amorphous InGaZnO4, O atom (bonded to 1 In, 1 Ga and 1 Zn; 3.01 Å from the defect) at an O vacancy (charge 0; the missing O was bonded to 3 In and 1 Ga; nearest metals Ga at 1.4 Å, In at 1.9 Å, In at 2.2 Å, In at 2.6 Å and Ga at 3.4 Å) / LAK on r²SCAN geometries (remark: such values missed their lab check; a learned potential made the glass) / oxygen-17 quadrupolar coupling C_Q: 5.57 MHz